First-principles data

With r2SCAN+rVV10, we obtain for TiN(100), starting from the clean surface, with 1.4 N per nm² each exchanged for 2 O (surface unit cell of 0.71 nm²) (remark: a rebuilt layer, which a real surface needn't reach; from a provisional projection) a mean ICOHP per O-Ti bond, added O with 5 Ti neighbors of -2.40 eV and an avg. O-Ti bond order from ICOBI, added O on 5 Ti of 0.32.